delafossite CuLaO2 (R-3m, #166); r2SCAN0; enthalpy of formation: -2.59 eV atom⁻¹
hexagonal perovskite Nb4Ba5O15; r2SCAN+D3; enthalpy of formation: -3.25 eV atom⁻¹